the gas-phase dissociative ionization e⁻ + MoBr2(CO) → MoBr(CO)⁺ + Br + 2 e⁻ by ωB97M-V//ωB97X-D3(BJ) (remark: not checked against measurements) => 0 K thermochemical threshold energy 10.83 eV
gas-phase reaction HfH4 + H2O → HfH3(OH) + H2 by r2SCAN-D4//PBE0-D3(BJ) (remark: not checked against measurements; the reactants first form a complex; the barrier from the reactants' complex may be much higher) => one-step enthalpic barrier at 298 K, measured from the isolated reactants -70.8 kJ mol⁻¹
gas-phase elimination of atomic oxygen from WOF⁺ yielding WF⁺ by ωB97M-V//ωB97X-D3(BJ) (remark: not checked against measurements) => reaction energy for dissociation at 0 K 6.81 eV
clean Si(001)-(2×1) surface, reaction SiH2Cl2(g) → SiHCl2* + H* (dissociative adsorption) at the two atoms of one dimer (bare Si and bare Si), 2.36 nm² cell by r2SCAN+rVV10 => difference in zero-point energy between the transition state and the adsorbed state -0.01 eV, ZPE(TS) − ZPE(separated reactants) -0.01 eV, ZPE correction to the adsorption energy of the unreacted adsorbed state 0.00 eV, change in the product's energy relative to the separated reactants on including ZPE 0.02 eV
bcc Mo grain boundary (symmetric tilt, Σ19, GB plane (116), rotation axis [1-10]) by r2SCAN meta-GGA (remark: not checked against measurements) => interfacial work of separation 4.65 J m-2
free-standing (011) slab of polar orthorhombic (Pca21) HfO2 with 12 cation layers, polar axis c, bare by LDA on r2SCAN+rVV10 geometries (remark: not checked against measurements; includes the effect of the field from its faces' net charge; it may have no barrier to the lower form; only metastable) => slab energy in excess of the bulk crystal divided by the total area of both surfaces 2.247 J m-2, total energy relative to the bulk m-phase (P21/c) 482.5 meV per cation
TiN (Fm-3m), H hopping between interstitial positions, no tunneling, under 1 bar of H2, as if the solution stayed dilute and no compound formed by r2SCAN + harmonic transition-state theory (remark: not checked against measurements) => log₁₀[Φ/(atoms m⁻¹ s⁻¹)] at 100 °C -19.7, log₁₀[Φ/(atoms m⁻¹ s⁻¹)] at 400 °C -2.4, log₁₀[Φ/(atoms m⁻¹ s⁻¹)] at 800 °C 5.7
polycrystalline fluorite NiSi2 interconnect line with a 0.5 nm nonconducting liner, trench twice as deep as wide, 295 K, diffuse walls, grains as long as the conductor is wide by r2SCAN + a Boltzmann-Landauer line model (remark: not checked against measurements; some of the line model's inputs missed their lab checks; the comparison may favor copper; the grain boundaries' resistance may not be converged) => resistance normalized to a Cu line with a 2 nm liner at 10 nm trench width 3.52, resistance normalized to a Cu line with a 2 nm liner at 20 nm trench width 5.41, resistance normalized to a Cu line with a 2 nm liner at 50 nm trench width 6.54
β-Ga2O3 (C2/m), Ti substitutional on Ga, in its lowest form at each charge by HSE06 hybrid DFT (remark: not checked against measurements) => change in defect formation energy at -1.5% volumetric strain under hydrostatic deformation, charge state +1, Fermi level at the VBM 18 meV, change in defect formation energy at +1.5% volumetric strain under hydrostatic deformation, charge state +1, Fermi level at the VBM -17 meV, ΔE_form (-2% biaxial strain, (001) plane, q = +1, EF at VBM) 13 meV, ΔE_form (+2% biaxial strain, (001) plane, q = +1, EF at VBM) 84 meV, formation energy change ΔE_form at the VBM for defect charge +1 (uniaxial stress ∥ [100], -1% strain) -4 meV, formation energy change ΔE_form at the VBM for defect charge +1 (uniaxial stress ∥ [100], +1% strain) 7 meV
V_O with NH added, near the amorphous HfO2/amorphous In3GaZn2O8 interface, 0.5 Å into the amorphous In3GaZn2O8 from interface 1 by HSE06 hybrid DFT (remark: one site in one model; the passivant doesn't stay bonded at the defect) => total spin magnetic moment (q = +3) 1 μ_B, maximum on-site spin moment from Hirshfeld partitioning, on N, charge state +3 0.55 μ_B
dissociative electron ionisation of an isolated ZrHCl2 molecule into ZrHCl⁺, atomic chlorine and 2 outgoing electrons by B2GP-PLYP-D3(BJ)//ωB97X-D3(BJ) (remark: not checked against measurements) => 0 K thermochemical threshold energy 12.40 eV
(42-61) twin boundary in WC-type WC by LAK + Landauer transport (remark: the same calculation in r2SCAN missed its lab check on pure metals' clean boundaries; a lower structure may exist) => ASR (area-specific resistance) 11.0 fΩ m², mean electron reflection probability 69.2 %, ballistic Landauer conductance per unit area 0.06269 ×10¹⁵ S/m²
Co (Fm-3m), vacancy-mediated Co self-diffusion, path: a nearest-neighbour hop by DFT (PBEsol) => migration barrier 1.12 eV
beta-Si3N4 (P63/m), interstitial H atom next to antisite Si on the N sublattice, charge -1, spin 1/2, on the N site with 3 Si at a mean 1.74 Å, about C1 symmetry, nucleus: H with 1 Si at 1.57 Å, part of the defect, 1.57 Å from the atom with the most spin by PBEsol on HSE06 geometries (remark: this charge is never the stable one) => A_iso(¹H) 312 MHz, T(¹H) (A∥ = A_iso + 2T) 1.40 MHz, Voronoi spin population of the atom 0.202 electrons
low quartz (SiO2), O vacancy defect, charge -1, spin 1/2, about C1 symmetry, nucleus: O with 2 Si at 1.60 to 1.70 Å, 3.8 Å from the atom with the most spin by HSE06 hybrid DFT (remark: a lower, rearranged state exists) => p-projected spin magnetization within the atom's PAW sphere 0.052 electrons
the gas-phase dissociative electron attachment e⁻ + SiMe2(nPr) → SiMe(nPr)⁻ + CH3 by r2SCAN-D4//ωB97X-D3(BJ) (remark: not checked against measurements) => 0 K thermochemical threshold energy 2.07 eV
YVB4 (Pbam), r2SCAN structure, axes c < a < b by r2SCAN + SOC => ballistic-limit conductance per cross-sectional area, current crossing the (111) plane 0.191 ×10¹⁵ S/m²
bare Ru(0001) slab, C atom (in C8H10O2Ru; bonded to 2 H, C and Ru; one of 2 alike) of the adsorbed product of the step Ru(dmbd)(CO)3 → Ru(dmbd)(CO)2* + CO* (dmbd = 2,3-dimethylbutadiene), coverage 0.99 per nm² by RPBE ΔSCF on r2SCAN+rVV10 geometries (remark: not checked against measurements; the product may have lower forms; a charge-transfer final state, so the main line may lie higher) => core-level C 1s binding-energy shift (relative to C bonded to 2 H, C and Ru in gaseous Ru(dmbd)(CO)3, after adding the adsorbate-free surface's work function) -1.23 eV
Mo on W's site beside a vacancy of Se in free-standing monolayer 2H-WSe2 by rev-vdW-DF2 (remark: a lower bound, as the guest's own compounds aren't counted; not checked against measurements) => formation energy at q = 0 under tungsten-rich conditions with body-centered cubic molybdenum as the Mo source 1.59 eV, formation energy at q = 0 under selenium-rich conditions with body-centered cubic molybdenum as the Mo source 0.85 eV
gas-phase reaction Ir(acac)(CO)2 → Ir(acac)(CO) + CO, acac: acetylacetonate by ωB97M-V//PBE0-D3(BJ) (remark: not checked against measurements) => reaction enthalpy ΔrH at T = 298 K 273.8 kJ mol⁻¹
gas-phase dissociative electron attachment e⁻ + Mo(NtBu)2(NMe2) → Mo(NtBu)(NMe2)⁻ + NtBu by B2GP-PLYP-D3(BJ)//ωB97X-D3(BJ) (remark: not checked against measurements; spin-contaminated) => 0 K thermochemical threshold energy 4.53 eV
copper–lead neutral-atom pair in isolation, lowest electronic state found, relative to the separate atoms by scalar-relativistic CCSD(T) (remark: not checked against measurements) => V(r = 0.8 Å) 509.5 eV, V(r = 0.9 Å) 315.7 eV
Pt(MeCp)Me3 adsorbed on bare cubic TaN(100), distorted, coverage 0.65 per nm², intact by r2SCAN+rVV10 (remark: this method missed its lab check; partly dissociated, with a bond stretched by over 18%; the thin slab distorts; the surface is metastable, as it has a lower form) => ΔE_ads (negative means binding) -3.09 eV
sulfur–platinum neutral-atom pair in isolation, lowest electronic state found, relative to the separate atoms by scalar-relativistic MP2 (remark: not checked against measurements; lacks spin-orbit coupling, which matters here) => V(r = 1.6 Å) 0.973 eV, V(r = 1.8 Å) -3.583 eV, V(r = 2 Å) -4.600 eV
zinc-blende SiGe (F-43m), interstitial H next to interstitial O, an ordered alloy, charge 0, spin 1/2, about Cs symmetry, nucleus: Si with 4 Ge at 2.40 Å, 5.98 Å from the atom with the most spin by DD-PBE0 on HSE06 geometries (remark: this charge is never the stable one; the isotropic part lacks core polarization) => isotropic part of the ²⁹Si hyperfine tensor -25.2 MHz, ²⁹Si dipolar hyperfine coupling T (A∥ = a_iso + 2T) -2.64 MHz
N vacancy close to the GaN(1-100)/SiO2 interface, 6.2 Å into the GaN from interface 2, at a site bonded to 4 Ga by HSE06 hybrid DFT (remark: one site in one model; this method missed its lab check) => a_iso (69Ga, atom with the most spin, q = +2) 80.6 MHz
rutile-structured TiO2, (101) film at -0.5% biaxial strain, space group P21/c, the ideal rutile cell's axes by DFT (PBEsol) (remark: not checked against measurements; its symmetry isn't settled) => lattice parameter along the a axis 4.581 Å, cell length b 4.570 Å, unit-cell dimension c 2.942 Å, cell volume per formula unit 30.80 Å^3, maximum deviation from 90° of the angles between lattice vectors 0.4 deg
reaction Si(OH)3-SiH3 + F⁻ (Si-Si cleavage, aqueous, Si cluster model), 1 further explicit water, etchant at 1 mol/L, associative path by PBE0-D3(BJ)/SMD//B3LYP-D4 (remark: this method missed its lab check; with so few waters the separated reactants lie too high, so the etchant seems too reactive) => Gibbs free energy of the reactant complex relative to the separated reactants at 25 °C -19.0 kJ mol⁻¹, ΔG of TS1 for Si-F bond formation at 25 °C with respect to the separate reactants 8.7 kJ mol⁻¹, free energy of the adduct intermediate relative to the isolated reactants at 25 °C -7.3 kJ mol⁻¹, TS2 free energy referenced to the infinitely separated reactants (Si–Si bond rupture and H transfer, 25 °C) 2.3 kJ mol⁻¹, Gibbs free energy change from the separated reactants to the product complex at 25 °C -91.7 kJ mol⁻¹
gaseous In2(tmeda)(Me)6, from the crystal with space group P21/c, 2 formula units per primitive cell, hypothetical packing copied from the Ga analogue by rev-vdW-DF2 => permanent dipole moment 0.64 D, lowest harmonic frequency 6 cm⁻¹, mean In–C bond distance 2.200 Å, mean In–N bond distance 2.480 Å
hydrogen-free silicon oxycarbide glass with 9 atomic percent carbon (simulated as Si42C10O64), one NO molecule, at one cell's lowest site, centred 3.09 Å from the nearest atom of the undisturbed glass, closest contact N to O 2.90 Å by r2SCAN+rVV10 (remark: not checked against measurements; the glass is a bond-switching model; the search can miss sites where the gas takes an electron or reacts) => E_sol (vs. free gas, < 0 if bound) -0.38 eV, zero-point energy correction to the solution energy 0.02 eV
CH3OH* → CH3* + OH* over the Si-terminated (011) facet of IrSi (b < a < c) by r2SCAN+rVV10//rev-vdW-DF2 (remark: the same calculation in rev-vdW-DF2 missed its lab check) => energy barrier for the surface reaction from the adsorbed initial state 1.10 eV, transition-state energy referenced to the vapor-phase reactant -0.09 eV
AlN, interstitial Zr atom, in the lowest form on its migration path by r2SCAN meta-GGA (remark: not checked against measurements) => charge-state +2 relaxation volume, Fermi level pinned to the valence band edge 24.0 Å^3, charge-state +2 relaxation volume, Fermi level pinned to the conduction band edge 37.5 Å^3